crystal; case; theory; remark; ΔE_form (ref. CH4(g) and H2(g)) [eV]; adsorption energy relative to that on the clean surface (positive = destabilized) [eV]
O-precovered Ru(0001) (11.8 O per nm²) with adsorbed CH2C(C)C(C)CH2; 1.02 nm² of surface per periodic cell; r²SCAN+rVV10//rev-vdW-DF2; the same calculation in rev-vdW-DF2 missed its lab check on clean surfaces; 8.58; 2.73